Simulation summary

| Compound | Symmetry | Case | Method | Remark | Result |
|---|---|---|---|---|---|
| InGaZnO4 | P2/m | complex formed by substitutional Mg on the Zn site and F in an interstitial position, Ga and Zn ordered in rows, charge 0, spin 1/2, about C1 symmetry, nucleus: Ga with 5 O at 1.88 to 2.12 Å, 3.55 Å from the atom with the most spin | PBEsol on HSE06 geometries | a lower, rearranged state exists; the sign means little, as η is near 1 | nuclear quadrupole coupling constant (NQCC) of gallium-69 -4.38 MHz |
| wurtzite GaN | P63mc | Ni on Ga's site, charge -1, spin 1, about C1 symmetry, nucleus: Ga with 4 N at 1.90 to 1.96 Å, 3.21 Å from the atom with the most spin | DD-PBE0 on HSE06 geometries | - | nuclear quadrupole coupling constant (NQCC) of gallium-69 -14.1 MHz; N↑ − N↓ in the atom's Voronoi cell -0.001 electrons |
| beta-Ga2O3 | C2/m | P on O's site, charge 0, spin 1/2, on the O site with 3 Ga at a mean 1.91 Å, about Cs symmetry, nucleus: Ga with 3 O at 1.83 to 1.84 Å and 1 P at 2.20 Å, 2.2 Å from the atom with the most spin | PBEsol on HSE06 geometries | this charge is never the stable one | nuclear quadrupole coupling constant (NQCC) of gallium-69 6.33 MHz; N↑ − N↓ in the atom's Voronoi cell 0.011 electrons |